First-principles data

compound  symmetry  method  mean atomic volume [A^3/atom]
ordered Cd0.5Zn0.5GeAs2  I-4  r²SCAN+rVV10  23.6
Ti6CrCo5  Cmmm  r²SCAN  13.3